Simulation summary

HfSn2 (space group P6222) (r2SCAN structure) was studied in PBEsol + Boltzmann transport with a constant mean free path (remark: the same calculation in r2SCAN missed its lab check; the mean Hall coefficient's sign depends on the scattering that is assumed), where its weak-field ordinary Hall coefficient at 295 K with the magnetic field along the a axis equals 1.06 ×10⁻¹⁰ m³/C, its low-field ordinary R_H (295 K, H ∥ c) equals 0.896 ×10⁻¹⁰ m³/C and its directional mean of the ordinary Hall coefficient for ω_cτ ≪ 1 at 295 K (R_H < 0 for electrons) equals 1.00 ×10⁻¹⁰ m³/C.
a freestanding (100)-oriented film of rocksalt AlN (Fm-3m, 12 cation layers thick) (bare) was studied in r²SCAN+rVV10 (remark: this method missed its lab check), where its cation layer 1–2 spacing change vs. bulk (layer 1 at surface, avg. of both sides) equals -1.7 %, its cation layer 2–3 spacing change vs. bulk (layer 1 at surface, avg. of both sides) equals 0.4 %, its cation layer 3–4 spacing change vs. bulk (layer 1 at surface, avg. of both sides) equals 0.0 %, its cation layer 4–5 spacing change vs. bulk (layer 1 at surface, avg. of both sides) equals 0.1 %, its cation layer 5–6 spacing change vs. bulk (layer 1 at surface, avg. of both sides) equals 0.1 % and its cation layer 6–7 spacing change vs. bulk (layer 1 at surface, avg. of both sides) equals 0.1 %.
Within a collision-limit estimate on ωB97M(2)//PBE0-D3(BJ) with Lindemann falloff, the gas-phase reaction CH3CHNH → CH3CHN + H (remark: not checked against measurements) is found to have a log₁₀ k_ub (s⁻¹), upper bound at T = 300 °C and p(N2) = 100 Pa of -17.5.
Within r²SCAN, interstitial B in monoclinic HfO2 (space group P21/c) (charge +1) (remark: such values missed their lab check) is found to have an O 1s initial-state CLS (binding-energy scale, perfect-crystal reference) of one atom at a distance of 3.0 Å from the defect centre of 0.32 eV, an O 1s initial-state CLS (binding-energy scale, perfect-crystal reference) of one atom at a distance of 3.1 Å from the defect centre of 0.35 eV, an O 1s initial-state CLS (binding-energy scale, perfect-crystal reference) of one atom at a distance of 3.5 Å from the defect centre of 0.51 eV, an O 1s initial-state CLS (binding-energy scale, perfect-crystal reference) of one atom at a distance of 4.1 Å from the defect centre of 0.48 eV and an O 1s initial-state CLS (binding-energy scale, perfect-crystal reference) of one atom at a distance of 4.4 Å from the defect centre of 0.44 eV.
Within GGA-PBEsol, polar Pca2₁ ZrO2 containing Ca on 3.12% of cation sites together with compensating O-site vacancies on 1.56% of O sites ((111) film at 0% biaxial strain, one quasi-random Zr31CaO63 cell, uniform polarization reversal with the polar and spacer layers swapping roles) (remark: not checked against measurements) is found to have a ferroelectric switching energy barrier of 41.5 meV per formula unit, an energy of the polarization-reversed state with respect to the starting state, for a fixed dopant arrangement of 18.8 meV per formula unit and a ½ΔP on switching, c-axis component of 49.8 μC/cm2.
Within RPBE, Al solute at a Σ17 [001](410) symmetric tilt GB in fcc Cu (one solute atom per 0.79 nm²) (remark: only its sign in r2SCAN was checked against measurements) is found to have a solute-induced change in the work of separation per solute atom in the Rice-Wang model, lowest-energy site on either fracture surface (negative = embrittling) of 0.10 eV.
Within PBEsol ΔSCF on r²SCAN+rVV10 geometries, a B atom (in B2H6; bonded to 3 H, and to O of the surface) of reacted B2H6 (rearranged) on amorphous Al2O3 with 7.2 OH per nm² (coverage 0.90 per nm²) (remark: not checked against measurements; one small patch, and a learned potential made the glass; the surface is metastable, as it has a lower form; other products may be lower) is found to have a B 1s BE shift (reference: B attached to B and 4 H in B2H6 vapor) of -1.36 eV.
Within RPBE//rev-vdW-DF2, BH2F(ads) → BHF(ads) + H(ads) on the Ru(0001) surface (remark: a bond is so stretched that an adsorbate may be little more than its pieces; a reactant or product has no intact minimum) is found to have an activation energy (E_a) relative to the adsorbed reactant state of 0.08 eV.
A C atom (bonded to 3 H and N; C-N 1.45 Å; one of 2 alike) of intact adsorbed Ti(NMe2)4 on clean (110)-oriented NiAl surface (coverage 1.08 per nm²) was studied in RPBE ΔSCF on r²SCAN+rVV10 geometries (remark: not checked against measurements; the hole is probably overscreened in this small cell; a charge-transfer final state, so the main line may lie higher), where its ΔE_B(C 1s) vs. gas-phase Ti[N(CH3)2]4 (C bonded to 3 H and N) after adding Φ of the adsorbate-free surface to the Fermi-referenced E_B equals 0.18 eV.
Within LAK on r²SCAN geometries, a Ga atom (bonded to 4 O; 2.78 Å from the defect) at an O vacancy (charge +2; the missing O was bonded to 1 In, 1 Ga and 1 Zn; nearest metals In at 2.3 Å, Zn at 2.4 Å, Ga at 2.8 Å, In at 3.1 Å and Ga at 3.4 Å) in a-InGaZnO4 at a low density of 5.24 g/cm³ (remark: such values missed their lab check; a learned potential made the glass) is found to have a ⁷¹Ga quadrupole coupling constant (C_Q) of 25.3 MHz.
Within transition-state theory on rev-vdW-DF2//r²SCAN+rVV10, the reaction N-H* + HfCp2Me2 → N-Hf(C5H5)2Me* + CH4 (HfCp2Me2 = bis(cyclopentadienyl)dimethylhafnium) at a full inhibitor layer of acetylacetone (enol) (bound by Hacac + NH2* → C5H7O2* + NH3; 3.4 per nm²) on amorphous Si3N4, surface groups: 4.3 NH2/nm² + 4.3 NH/nm² (1.16 nm² cell, gas at 10 Pa) (remark: not checked against measurements; from a constrained structure, not a true saddle; its edge-sharing tetrahedra may be unusually reactive; one patch of a glass that a learned potential made; the slab has a lower form; with estimated vibrations) is found to have a log10 of the first-order rate constant for reaction of the adsorbed species, in s⁻¹, at 250 °C of -67.3.
Within r²SCAN+rVV10, the reaction 1/2 F2(g) → F(surface) on initially clean Al(111) after adsorption of 21.8 F atoms per nm² (0.83 nm² cell) (remark: this method missed its lab check; a rebuilt layer, which a real surface needn't reach) is found to have an average ΔE of reaction over the coverage range from zero to the present coverage of -4.82 eV and a ΔE_r averaged over the coverage interval starting at 14.5 nm⁻² and ending at this coverage of -5.00 eV.